Computed values

compound	symmetry	system	theory	remark	result
the reaction HCO* → CH* + O* on Co/Si-terminated CoSi(100) precovered with 13.7 Si per nm²	-	1.17 nm² cell	rev-vdW-DF2	the barrier may be far too high, as the path may not begin at the reactant's lowest pose	TS C···O distance (bond cleavage) 1.79 Å; abs(ν_imag) at the TS, rigid slab 332 cm⁻¹; net charge on the adsorbate at the saddle point (Bader partitioning) -2.41 e; ZPE difference between transition state and initial state -0.07 eV
OH-terminated amorphous Al2O3 (7.2 OH nm⁻²)	-	surface O atom (bonded to 3 Al; accepting an H bond from O; 2.9 Å below the adsorbate-free surface's top heavy atom) beside reacted PCl3 (split into Cl2P (on O) and HCl (with H from the slab, with no bond to the surface)), coverage 0.90 per nm²	r2SCAN+rVV10	one small patch, and a learned potential made the glass; the surface is metastable, as it has a lower form; other products may be lower	d_min(O–Al) 1.79 Å; maximum O–Al bond length 1.92 Å; H···A hydrogen-bond length (accepted from O) 1.67 Å
the gas-phase reaction SiH3CH3 → SiHCH3 + H2	-	-	PBE0-D3(BJ)	not checked against measurements	molar reaction enthalpy at 298 K 247.0 kJ mol⁻¹; entropy of reaction at 298 K and 1 bar 136 J/(mol K)
Hf-site La in an o-phase Hf0.5Zr0.5O2 capacitor with W(001) top and bottom electrodes	-	2.4 Å from the electrode's outer plane at interface 1, at a site bonded to 6 O, 7.5×10¹³ per cm²	r²SCAN	one site in one model; includes another atom's leaving its site; only its sign was checked against measurements	electron Schottky barrier shift (positive if the effective work function rises) 0.05 eV
Al	Fm-3m, #225	W on Al's site at the coherent twin boundary on (111), relative to its site in the bulk	PBEsol on rescaled r2SCAN geometries (VASP)	not checked against measurements; the reference site may not be converged	E_seg (hexagonal stacking, 0.0 Å from the fault midplane) -0.053 eV; E_site at d = 2.3 Å from the fault center (cubic layer) 0.231 eV
non-polar orthorhombic (Pbcn) Hf0.5Zr0.5O2 with Al on 12.5% of the cation sites and Ta on 12.5% of the cation sites	-	stress-free, one quasi-random Hf12Zr12Al4Ta4O64 cell	GGA-PBEsol	not checked against measurements	computed bandgap (counting any defect levels) 3.7 eV
amorphous MgSiO3	-	reaction Si-O + HF → Si-F + H-O of one molecule with one Si-O bond, at one 1.59 Å bond picked for a low transition state, with the attacked Si bonded to 4 O, and the leaving O to 1 Si and 2 Mg at angles of 90° and 135° to the bond	rev-vdW-DF2 on r2SCAN+rVV10 geometries	barely checked against measurements; a learned potential made the glass; other bonds change too; probably about 0.2 eV too low, to judge by coupled cluster on molecules; the search is unsure in glasses with a metal; the highest of 2 saddles; includes the molecule's move from another atom, where it may react more easily; the attacked bond doesn't fully break	activation energy E_a from the lowest-energy pre-reaction state at the bond 0.78 eV
Si adatom on fcc Cu(111), one per surface cell	-	89 Å² surface cell	r²SCAN	-	mean Cu-Si bond length at the interface with the substrate, added-atom bonds only 2.27 Å
gas-phase reaction CH3NCHC(CH2)OH → CH2CCHNCH2 + H2O	-	-	transition-state theory on ωB97M(2)//PBE0-D3(BJ) with Lindemann falloff	the same calculation in ωB97M-V missed its lab check on main-group rates	log10(k/s⁻¹) at 300 °C and 100 Pa N2 -19.1
Ca+Hf co-substituted rocksalt AlN (cation-site fractions: 4.17% Ca, 4.17% Hf)	-	stress-free, one quasi-random Al44Ca2Hf2N48 cell	r²SCAN	the same calculation in r2SCAN+rVV10 missed its lab check	energy above the wurtzite phase 336.7 meV per formula unit
gas-phase dissociative ionization e⁻ + GeHMeCl2 → GeHCl2 + CH3⁺ + 2 e⁻	-	-	PBE0-D3(BJ)//ωB97X-D3(BJ)	not checked against measurements	thermochemical threshold at 0 K 13.27 eV
amorphous In-Ga-Zn-O (In:Ga:Zn = 1:1:2)	-	Zn atom (bonded to 4 O at 1.93 to 2.09 Å), defect-free, quenched sample 2	LAK on r2SCAN geometries	such values missed their lab check; a learned potential made the glass; the sign means little, as η is near 1	⁶⁷Zn C_Q -15.8 MHz
H/Si0.5Ge0.5(100)-(2×1) at a coverage of one H on each dimer atom	-	etch step (*Si)SiF3 + HF(g) → *SiH + SiF4(g) (HF breaking the last Si-Si back bond; once the site has reacted with 2 HF), at the Si that starts bonded to F at 1.58, F at 1.59, F at 1.59 and Si at 2.33 Å, whose 2.33 Å bond breaks, 1.22 nm² cell	transition-state theory on HSE06-D3(BJ)//r2SCAN+rVV10 with a CCSD(T) cluster correction	r2SCAN+rVV10 missed its lab check on barriers; one random arrangement of the alloy	base-10 logarithm of the reaction rate in s⁻¹ per unoccupied site, starting from the gaseous reactant at 1 Torr and 25 °C -22.4; base-10 logarithm of the reaction rate in s⁻¹ per unoccupied site, starting from the gaseous reactant at 1 Torr and 250 °C -11.6; base-10 logarithm of the reaction rate in s⁻¹ per unoccupied site, starting from the gaseous reactant at 1 Torr and 600 °C -5.7; common logarithm of the rate coefficient in s⁻¹ for crossing the barrier from the adsorbed state at 25 °C -15.8; common logarithm of the rate coefficient in s⁻¹ for crossing the barrier from the adsorbed state at 250 °C -3.8
diffusion of the Si vacancy in bulk fluorite NiSi2	-	-	GGA-PBEsol	not checked against measurements	migration activation energy 1.25 eV
Ne–Zr pair (neutral atoms, isolated)	-	lowest electronic state found, head-on collision, by centre-of-mass energy	scalar-relativistic r2SCAN	not checked against measurements; r2SCAN's free Zr atom has a configuration that isn't the lowest in CCSD(T)	distance of closest approach r_0 at E = 1 eV 2.020 Å; distance of closest approach r_0 at E = 3 eV 1.756 Å; distance of closest approach r_0 at E = 10 eV 1.467 Å; distance of closest approach r_0 at E = 30 eV 1.199 Å; distance of closest approach r_0 at E = 100 eV 0.905 Å
a-SiO2 (normal density, bond-switching model)	-	one Ar atom, at one cell's bottleneck, in a ring of 12 Si and 12 O atoms, centred 2.53 Å from the nearest atom of the undisturbed glass, closest contact Ar to O 2.74 Å	PBE0-D3(BJ) on r2SCAN+rVV10 geometries	the same calculation in r2SCAN+rVV10 missed its lab check on average over such films; the glass is a bond-switching model	percolation barrier for permeation through the glass, measured from the free gas 0.43 eV; percolation barrier for diffusion through the glass, measured from the deepest site 0.67 eV